Computed values

WV2IrO8 (space group Imm2)
functional: HSE06
density of states within about 0.4 eV of the Fermi level: 0.003 states/eV per atom
largest spin moment on one atom: 1.525 μB